Q: What does PBEsol give for InAl$_{2}$GaAsBi$_{3}$ (Pm) (under 1 GPa pressure)?
A: The V/N is 30 Å³ per atom.

Task: estimate the PET-OMat-S (machine-learned potential) result for Cu3NiAl8 (Pm-3m).
Answer: V/N 16 Å³ per atom

Q: What does r2SCAN give for NaLiZnSeS (Cm)?
A: The CBM effective mass is 0.20 m₀.

Q: What does PBEsol give for YTaSb (yttrium tantalum antimonide) (P4/nmm)?
A: The bulk resistivity × MFP, basal plane is 16.11 10⁻¹⁶ Ω m², the ρλ figure of merit for c-axis transport is 29.99 10⁻¹⁶ Ω m² and the ν (Hill average) is 0.326.

Task: estimate the PET-OMat-S (machine-learned potential) result for AlIn$_{2}$GaS$_{2}$Se$_{4}$ (P1).
Answer: V/N 28 Å³ per atom

Q: What does r2SCAN give for Ir$_{2}$SbAsSe$_{2}$ (P2$_{1}$) (uniaxially strained by -1.5% along [001])?
A: The maximum distance from Sb to its first-shell neighbors is 2.578 angstrom and the strain averaged over the two transverse directions is 0.284 %.

Task: estimate the LDA result for BN (P$\bar{6}$m2) (+1.5% [0001] uniaxial strain, lateral dimensions fixed).
Answer: strain-induced change in total energy 0.044 meV per atom and uniaxial normal stress (compression negative) 0.417 GPa

Task: estimate the PBEsol result for Ge3HfO8 (P2/m).
Answer: shear modulus (VRH average) 123.9 GPa, modulus of elasticity (Hill average) 315.2 GPa, ν (Hill average) 0.272, speed of sound (longitudinal, polycrystalline) 7.440 km/s and transverse acoustic velocity v$_{T}$ in polycrystalline form 4.164 km/s

Q: What does WC give for CsCaI$_{3}$ (cesium calcium iodide) (Cmcm)?
A: The computed VBM–CBM gap is 3.4 eV.

Q: What does r2SCAN give for the Zr-Ti-Zn-In compound ZrTi$_{2}$ZnIn$_{2}$ (I4/mmm)?
A: The V/N is 19 Å³ per atom.

Q: What does PET-MAD-S 1.6 (machine-learned potential) give for La$_{3}$YTe$_{4}$F$_{4}$ (P2/m)?
A: The Debye temperature Θ$_{D}$ from the average sound velocity is 181.0 K.

Task: estimate the PBEsol result for Mg$_{2}$Cd$_{2}$STe$_{3}$ (Cm) (under 1.5 GPa pressure) (remark: doubtful).
Answer: relative permittivity ε$_{r}$ (electronic contribution, averaged over directions) 6.620 and long-wavelength index of refraction (isotropic average) 2.573

Task: estimate the HSE06 result for NbAuB (niobium gold boride) (P$\bar{6}$2m) (lattice fixed to that of NbNiB).
Answer: N(E) within ~0.2 eV of E$_{F}$ 0.308 states/eV per atom

Task: estimate the PBEsol result for Na2In3Br5 (C2/m).
Answer: lowest ω$_{opt}$(Γ) (< 0 if imaginary) 33.71 cm⁻¹, relative permittivity ε$_{r}$ (electronic contribution, averaged over directions) 5.154 and long-wavelength index of refraction (isotropic average) 2.270

Q: What does PET-OMAD-S (machine-learned potential) give for ZnNbF6 (P312) (+2.4% biaxial strain in the (0001) plane, other dimensions held)?
A: The lowest ω$_{opt}$(Γ) (< 0 if imaginary) is 101.4 cm⁻¹.

Task: estimate the LDA result for Rb$_{2}$BeO$_{2}$ (rubidium beryllium oxide) (I4/mmm).
Answer: CBM effective mass 0.42 m₀

Task: estimate the PBEsol result for YTeF (C2/m).
Answer: highest phonon frequency at q = 0 for the cell used in the calculation 408.0 cm⁻¹

Task: estimate the r²SCANh+SOC result for LaTaO$_{4}$ (lanthanum tantalum oxide) (I4$_{1}$/a) ((001) in-plane biaxial strain of +3.6%, no out-of-plane cell relaxation).
Answer: computed VBM–CBM gap 6.0 eV

Q: What does HISS give for Co$_{5}$Ge (cobalt germanide) (Amm2) (remark: doubtful: the cell isn't fully relaxed)?
A: The computed VBM–CBM gap is 0.0 eV.

Q: What does SCAN give for BaCuZn2 (R-3m) (remark: doubtful: it includes the strain energy of another functional's geometry)?
A: The enthalpy of formation is -0.2 eV/atom.

Q: What does MACE-MPA-0 (machine-learned potential) give for ScK<sub>2</sub>RbCl<sub>6</sub> (#148) (+1.5% uniaxial strain along [11-20], other dimensions held)?
A: The strain-induced change in total energy is 0.634 meV per atom and the uniaxial normal stress (compression negative) is 0.401 GPa.

Task: estimate the rigid-ion Morse (force field) result for SrZnO2 (Cmcm) (remark: doubtful: the cell is unstable against strain in DFT).
Answer: compression modulus 97 GPa

Q: What does PBEsol give for TiNbN$_{2}$ (titanium niobium nitride) (Pmm2)?
A: The electron-phonon resistivity at 300 K is 25 uOhm cm.

Task: estimate the r2SCAN result for Mg$_{3}$Hg$_{4}$S$_{5}$Se$_{2}$ (R3m) (remark: doubtful).
Answer: c-axis phonon thermal conductivity κ$_{ph}$ at T = 300 K 0.659 W m-1 K-1